Calculated properties

With scalar-relativistic MP2, we obtain for a two-atom system of uncharged Li and F in free space (lowest electronic state found, head-on collision, by centre-of-mass energy) (remark: not checked against measurements; less sure, as one determinant describes the pair poorly) a distance of closest approach at 1000 eV of 0.1642 angstrom and a distance of closest approach at 3000 eV of 0.0810 angstrom.